First-principles data

The band of the O-H stretch of OH bonded to two Hf (2 modes per cell) at the reacting site after the step O-H* + O-HfCl3* → (O)2HfCl2* + HCl (earlier: HfCl4 binds at O-H and loses Cl as HCl; one surface proton had also moved) on hydroxylated (001) surface of monoclinic HfO$_{2}$ with 7.6 bridging OH groups per nm² (computational cell 1.1 nm² in area) was studied in rev-vdW-DF2 (remark: the product may have lower forms), where its mean bond length ⟨r⟩ of the stretching bonds equals 0.971 Å.

Within binary-encounter-Bethe (BEB) theory on G0W0 levels//ωB97X-D3(BJ), gaseous Cu(acac)(CNMe) (name: (acetylacetonato)(methyl isocyanide)copper) (remark: not checked against measurements) is found to have a Maxwell-averaged electron ionisation rate coefficient ⟨σv⟩ at T$_{e}$ = 2 eV of 1.1e-15 m³/s, a Maxwell-averaged electron ionisation rate coefficient ⟨σv⟩ at T$_{e}$ = 3 eV of 6.6e-15 m³/s, a Maxwell-averaged electron ionisation rate coefficient ⟨σv⟩ at T$_{e}$ = 5 eV of 3.7e-14 m³/s and a Maxwell-averaged electron ionisation rate coefficient ⟨σv⟩ at T$_{e}$ = 10 eV of 1.8e-13 m³/s.

An ordered monolayer of the thiol C12H23F3S (R-SH → RS* + ½ H2, R = 12,12,12-trifluorododecyl) on adsorbate-free Al(111) surface (4.15 × 10¹⁴ molecules/cm², 2 per cell) was studied in optB88-vdW on rev-vdW-DF2 geometries (remark: not checked against measurements; noisy by about 0.05 eV), where its bare-substrate work function equals 4.21 eV.

An O atom (bonded to 1 In and 3 Zn; 3.39 Å from the defect) at an O vacancy (charge +2; the missing O was bonded to 4 Zn; nearest metals Zn at 1.9 Å, Zn at 2.0 Å, Zn at 2.2 Å, Zn at 2.5 Å and Zn at 3.4 Å) in amorphous 1:1:4 indium-gallium-zinc oxide was studied in r²SCAN (remark: such values missed their lab check; a learned potential made the glass; includes a lasting rearrangement of the glass), where its ¹⁷O NMR quadrupolar coupling parameter C_Q equals -1.79 MHz and its η$_{Q}$ equals 0.18.